Compound	Symmetry	Theory	Result
BaGeB₂Se₆	P1	r2SCAN meta-GGA	me* (DOS) 3.2 m₀; effective density of states for electrons at T = 300 K 1.4e+20 cm^-3; energy difference between the first and second conduction bands 0.54 eV; mh* 1.3 m₀; mdh* 3.7 m₀; Nv at 300 K 1.8e+20 cm^-3
CsMn₂P₆O₁₈	P1̄	r²SCAN+U	me* (DOS) 10 m₀; effective density of states for electrons at T = 300 K 7.9e+20 cm^-3; gap to the next-higher conduction band in the same spin channel 2.24 eV; mdh* 18 m₀; Nv at 300 K 1.9e+21 cm^-3; E(VB) − E(VB−1) in the spin channel of the valence-band maximum 0.32 eV
Li₄NiPdO₆	C2	r²SCAN+U	me* (DOS) 3.0 m₀; effective density of states for electrons at T = 300 K 1.3e+20 cm^-3; energy difference between the first and second conduction bands 0.19 eV; mh* 3.9 m₀; mdh* 3.9 m₀; Nv at 300 K 1.9e+20 cm^-3
Na₃Ce₂TiS₆	C2/m	r2SCAN meta-GGA	me* (DOS) 4.7 m₀; effective density of states for electrons at T = 300 K 2.5e+20 cm^-3; gap to the next-higher conduction band in the same spin channel 0.03 eV; mdh* 27 m₀; Nv at 300 K 3.5e+21 cm^-3; E(VB) − E(VB−1) in the spin channel of the valence-band maximum 0.02 eV